## intermetallic Ta2TiCo9 in #164, biaxial ε∥ = -1.5%, (0001) plane
DFT (PBEsol) results
volume: 11 Å³ per atom

## intermetallic La5YAu4Li2 in #107
AM05 results
remark: doubtful: it includes the strain energy of another functional's geometry
energy of formation: -0.4 eV per atom

## La2NiAg in R3m
PET-OMat-S (machine-learned potential) results
energy of formation: -0.2 eV per atom

## ordered ZnS0.5Te0.5 in #160
PET-MAD-S 1.6 (machine-learned potential) results
energy of formation: -0.7 eV per atom

## In2Al3As3Bi2 in #44, lattice parameters set to In2Al3As3Sb2 values
MS2 results
remark: doubtful: the gap is so narrow that the bands may be crossed or inverted
calculated band gap: 0.1 eV

## potassium gallium fluoride (K2GaF5) in #123, lattice parameters set to K2AlF5 values
r2SCAN meta-GGA results
lowest optical phonon at the zone centre (negative if imaginary): 92.48 cm⁻¹
mean electronic relative permittivity: 1.904
long-wavelength refractive index (mean over directions): 1.380
birefringence (extraordinary less ordinary index): 0.022

## ZnBeGe2As4 in #82, [100]–[001] shear strain: +6.75%
PET-MAD-S 1.6+D3(BJ) (machine-learned potential) results
lowest optical phonon at the zone centre (negative if imaginary): 91.20 cm⁻¹

## Cd5Mg2STe6 in #160, biaxial ε∥ = +1.2%, (0001) plane
HSE06 hybrid DFT results
volume: 34 Å³ per atom